Ag3ZnCr8Se16 [R3m] by r2SCAN → magnetization 0.42 T, spin polarization at the Fermi level 54 %
In3Rh2NiMg3 [P-62m] by r2SCAN → reflectance at 450 nm 50 %, reflectance at 550 nm 56 %, reflectance at 633 nm 62 %, reflectance at 650 nm 62 %
InPd3P [P1] by r2SCAN → unscreened Drude plasma frequency ħω_p 3.17 eV, minimum Drude plasma frequency over polarization directions 2.73 eV, energy of the lowest plasmon mode 13.49 eV, −ε_1/ε_2 at 633 nm 0.16, absorptance averaged over the solar spectrum in the opaque limit 42 %, T_vis of a 10 nm film 28 %
MoYF6 [R-3] by r2SCAN+U → mean Y Bader volume 12.6 Å^3, mean Mo Bader volume 13.0 Å^3, mean F Bader volume 17.3 Å^3